First-principles data

| formula | space group | case | theory | remark | result |
|---|---|---|---|---|---|
| Al2Ni6Sc3 | Im-3m | - | DFT-r2SCAN | - | calculated Eg 0.00 eV |
| Sn7HfMg8Ag8K8O32 | P1 | Pd dopant on an Ag site | the study of a defect (r2SCAN+rVV10, against HSE06's band edges) | - | defect formation enthalpy at mid-gap EF under the growth conditions most favourable to the defect 1.94 eV |
| Mo3KSi6N12 | P-62m | - | r2SCAN+rVV10 | - | formation energy per atom -1.10 eV atom⁻¹ |
| Hf4CaGe4 | P2_1/c | - | DFT-r2SCAN | - | atomic volume 19.7 Å^3/atom |
| Sm4(HO2)(SeO3)4(OH)3·4H2O | P1 | - | derived from HSE06, and from the study of self-trapping (r2SCAN+rVV10, with the carrier's self-interaction removed), with any spin-orbit correction | 4f levels left out | calculated energy gap, corrected for any spin-orbit coupling, minus the depth of the self-trapped hole (STH) state measured from the VBM 2.70 eV |
| IrLa2(201) surface | Pnma | - | DFT-r2SCAN | - | work function φ 2.38 eV |
| Mn2InSbO6 | R3 | - | r2SCAN+U | - | volumetric mass density 6.16 g cm⁻³; energy above the convex hull of competing phases 17 meV per atom |
| ZnB2O4 | C2/c | - | DFT-HSE06 | - | calculated Eg 6.54 eV |
| Zn4Pd6Rh4CsAs4 | Cmmm | - | r2SCAN+rVV10 | - | atomic volume 16.8 Å^3/atom |
| TiNiCu2O4(001) surface | P2/c | on: cation | r2SCAN+U | - | CO adsorption energy at a metal or metalloid cation site -0.36 eV; H2O adsorption energy at a metal or metalloid cation site -0.89 eV; cation-site adsorption energy of CO relative to that of H2O 0.53 eV |
| Li2CuGeS4 | I-42m | - | DFT-r2SCAN | - | rigidity modulus 13 GPa; Young's modulus E 36 GPa |
| NiCaSi | P2_13 | - | DFT-r2SCAN | - | atomic volume 18.9 Å^3/atom |
| SrSi6N8 | Imm2 | neutral Si vacancy, Si-rich | DFT-r2SCAN | - | formation energy 8.23 eV |
| Ca3Li4Ge2N6 | C2/m | - | r2SCAN+rVV10 | - | net magnetic moment μ 0.00 μB/atom |
| Ni7B3 | P6_3mc | - | DFT-r2SCAN | - | volumetric mass density 8.23 g cm⁻³; energy above the convex hull of competing phases 15 meV per atom; cohesive energy 5.37 eV atom⁻¹; electronic DOS g(EF) 0.48 per eV per atom |
| ZrPb2O6(110) surface | P4_2/mnm | - | DFT-r2SCAN | - | E_surf 0.99 J/m² |